DFT results

Sc4MgZn3 in P4/mmm, tetragonal by r²SCAN -> Im ε_inter at ħω = 0.5 eV 45, Im ε_inter at ħω = 0.75 eV 22, Im ε_inter at ħω = 1 eV 26, Im ε_inter at ħω = 1.25 eV 26, Im ε_inter at ħω = 1.5 eV 22, Im ε_inter at ħω = 2 eV 16